Task: estimate the PBEsol+SOC result for rock-salt ScN (Fm-3m).
Answer: density of states within about 0.2 eV of the Fermi level 0.026 states/eV per atom